DFT results

With RPBE, we obtain for a single Ti adatom at a B step (with a triangular microfacet) of Rh(111) (remark: the same calculation in r2SCAN+rVV10 missed its lab check on metal adatoms) an adsorption energy at the step's foot, from the free atom (negative if bound) of -6.395 eV.
With LC-ωPBE-D3(BJ)/SMD//B3LYP-D4, we obtain for Si–N bond rupture upon HF attack on the silicon nitride model compound Si(NH2)2(OH)-NHSiH3 in aqueous media (explicit solvation by 2 further H2O, 1 mol dm⁻³ etchant, associative mechanism as an alternative to the lowest route found) (remark: this method missed its lab check; ωB97M-V's Si-N barriers are far below those from measured etch rates) a Gibbs energy barrier at 25 °C (largest rise from the reactants or any minimum reached first) of 66.9 kJ/mol.
With HSE06-D3(BJ)//r2SCAN+rVV10, we obtain for the reaction O-H* + MnCp2 → O-Mn(C5H5)* + CpH (first ligand exchange) on hydroxylated α-Al2O3(0001) surface (15.3 bridging OH nm⁻²) (slab model with a 1.37 nm² lateral cell) (remark: r2SCAN+rVV10 missed its lab check on barriers; a higher saddle may lie on the way; a spin crossing wasn't calculated; the saddle covers only a later part of the step; the saddle covers only part of the step) a reverse barrier (from the adsorbed products) of 0.17 eV.
Calculations on a complex of silicon replacing hafnium and strontium replacing hafnium in monoclinic HfO2 (charge -1, spin 1/2, about C1 symmetry, nucleus: Hf with 7 O at 1.99 to 2.27 Å, 2.16 Å from the atom with the most spin) with HSE06 (remark: this charge is never the stable one) yield a net spin on the atom (in its Voronoi cell) of -0.014 electrons, a net s spin on the atom (in its PAW sphere) of -0.001 electrons, a net p spin on the atom (in its PAW sphere) of -0.001 electrons and a net d spin on the atom (in its PAW sphere) of -0.013 electrons.
Calculations on γ-InSe (R3m) with 2 at.% of the In sublattice occupied by Zn (3.4×10^20 cm^-3) (3D bulk layered phase, charge-neutral ordered dopants, site bonded to 3 Se and 1 In, lower half of its layer along z, undoped r2SCAN+rVV10 cell, 3m dopant site, no spin-orbit) with r2SCAN on r2SCAN+rVV10 geometries (remark: not checked against measurements; another form is close in energy, and other methods may prefer it) yield a Fermi level below the valence band edge (undoped host with as many holes in rigid bands) of 0.239 eV and a density of states at the Fermi level (undoped host with as many holes in rigid bands) of 2.4e+21 per eV per cm³.
With optB88-vdW//rev-vdW-DF2, we obtain for SiCl2F2* → SiCl2F* + F* on Ru/Si-terminated RuSi(110) (CsCl-type) with 12.3 F per nm² already adsorbed (slab area 0.97 × 10⁻¹⁴ cm² per cell) (remark: the same calculation in rev-vdW-DF2 missed its lab check on clean surfaces' barriers; the layer has a lower arrangement that the search missed; the surface itself rearranges; counts from the reactant's rearranged layer; may include a further rebuilding of the surface; only an estimate, as no saddle converged) an energy of the transition state relative to the gas-phase reactant of 1.68 eV and an energy of the transition state less that on the clean surface, both relative to the gas of 1.25 eV.
Calculations on a surface Ta atom (bonded to H and 10 Ta, and to C and Ga of the adsorbate; 0.1 Å above the adsorbate-free surface's top heavy atom) beside reacted GaMe3 (split into CH3Ga (on Ta) and 2 × CH3 (on Ta)) on bare Ta(110) surface (adsorbed at an areal density of 0.81/nm²) with PBEsol ΔSCF on r2SCAN+rVV10 geometries (remark: its lab check passed, but had no case like this; other products may be lower) yield a core-level Ta 4f7/2 binding energy (from the Fermi level, calibrated to one measured line) of 21.94 eV and a core-level Ta 4f7/2 binding-energy shift (relative to the substrate's own line) of 0.38 eV.
Calculations on the gas-phase abstraction Rh(Me-amd)(CO)2 + CH3 → Rh(CH3NC(CH2)NCH3)(CO)2 + CH4 (Me-amd: N,N'-dimethylacetamidinate) with PW6B95-D3(BJ)//ωB97X-D3(BJ) (remark: the same calculation in ωB97M-V missed its lab check on activation energies) yield an activation enthalpy at 298 K (from separated reactants, doublet path) of 29.9 kJ/mol.
Calculations on chromium replacing magnesium in MgO (charge +1, spin 3/2, about Oh symmetry, nucleus: O with 1 Cr at 2.02 Å and 5 Mg at 2.12 to 2.21 Å, 2.02 Å from the atom with the most spin, mean of 6 alike) with HSE06 yield an isotropic ¹⁷O hyperfine coupling a of 1.15 MHz, an axial ¹⁷O hyperfine coupling b (A∥ = a + 2b) of 1.60 MHz, a quadrupole coupling eQVzz/h of ¹⁷O of -2.24 MHz, a field-gradient asymmetry η of 0.00, a net spin on the atom (in its Voronoi cell) of 0.024 electrons and a net s spin on the atom (in its PAW sphere) of -0.001 electrons.
Calculations on an N atom (in C4H10N; bonded to 2 C, and to Ti of the surface) of the adsorbed product of the step SiH2(NEt2)2 → SiH2(NEt2)* + NEt2* on clean TiN(100) surface (adsorbed at an areal density of 0.86/nm²) with r2SCAN ΔSCF on r2SCAN+rVV10 geometries (remark: not checked against measurements; the program warned about the relaxation's electronic state; the product may have lower forms) yield an initial-state part of the N 1s shift (relative to N bonded to 2 C and Si in gaseous SiH2(NEt2)2, after adding the adsorbate-free surface's work function) of -0.50 eV.
With LC-ωPBE-D3(BJ)/SMD//B3LYP-D4 with no outer waters, we obtain for the aqueous equilibrium [Sn(C2H9N2)(OH)(H2O)3]²⁺ + C2H8N2 ⇌ [Sn(C2H8N2)(C2H9N2)(OH)]²⁺ + 3 H2O (ligand, in any protonation state: ethylenediamine) (remark: the same calculation in ωB97M-V/SMD missed its lab check; the method's mean absolute error on like measurements is 10.4 log units) a log10 of the binding constant at 25 °C of 13.5.
Calculations on the reaction NH3* → NH2* + H* on Mo(321) precovered with 2.4 (Cp) per nm² (1.67 nm² cell) with RPBE//rev-vdW-DF2 (remark: the layer has a lower arrangement that the search missed; the clean surface's cell may differ in width) yield an energy of the transition state less that on the clean surface, both relative to the gas of 0.76 eV.
With r2SCAN molecular dynamics, we obtain for a recoiling F atom in AlF3 (α-AlF3 structure, bonded to 2 Al, 176-atom cell at 0 K, kicked along [0.76 0.24 -1 0.91], 28° from pointing at a bonded neighbour, on a line that passes 0.7 Å from the F atom 5.0 Å ahead) (remark: not checked against measurements; from the kinematics of one head-on collision with a free atom) a minimum H ion energy to give the threshold recoil (for any lasting damage) of 234 eV, a minimum He ion energy to give the threshold recoil (for any lasting damage) of 77.9 eV, a minimum B ion energy to give the threshold recoil (for any lasting damage) of 48.5 eV, a minimum F ion energy to give the threshold recoil (for any lasting damage) of 44.8 eV, a minimum Ar ion energy to give the threshold recoil (for any lasting damage) of 51.3 eV and a minimum As ion energy to give the threshold recoil (for any lasting damage) of 69.4 eV.
Calculations on a Ga atom (bonded to 4 O at 1.79 to 1.93 Å) in amorphous oxide of Ga and Zn in the atomic ratio 1:1 (quenched sample no. 3, free of defects) with HSE06 on r2SCAN geometries (remark: such values missed their lab check; a learned potential made the glass) yield a quadrupole coupling C_Q of ⁷¹Ga of 25.6 MHz.
With HSE06 on r2SCAN geometries, we obtain for the 18 In atoms in amorphous oxide of In and Zn in the atomic ratio 1:3 (quenched sample no. 6, free of defects) (remark: such values missed their lab check, which had only other elements; a learned potential made the glass) a mean size of the quadrupole coupling C_Q of ¹¹⁵In (over all) of 195 MHz, a mean size of the quadrupole coupling C_Q of ¹¹⁵In (over the 9 bonded to 5 O) of 168 MHz and a mean size of the quadrupole coupling C_Q of ¹¹⁵In (over the 8 bonded to 6 O) of 213 MHz.
With HSE06, we obtain for one H atom captured in an O vacancy in a-InWZnO_x (In:W:Zn = 3:1:2) (averaged over sites) (remark: a learned potential made the glass; not checked against measurements) a reaction energy per H of filling the vacancy from H2 gas (negative if favourable) (charge 0 when empty and +1 when filled, Fermi level at the conduction band minimum) of 0.26 eV and a reaction energy per H of filling the vacancy from H2 gas (negative if favourable) (charge +2 when empty and +1 when filled, Fermi level at the conduction band minimum) of -0.79 eV.